BEEF-vdW gives ZrNb2Al4 (I4/mmm, No. 139) a DOS within ~0.4 eV of E_F of 0.456 states/eV per atom. DFT-HSE06 predicts that neutral antisite Rh on the Zn sublattice in Rh2ZnB (P2_1/m, No. 11) (supercell of 32 atoms) has a DOS within ~0.4 eV of E_F of 0.284 states/eV per atom.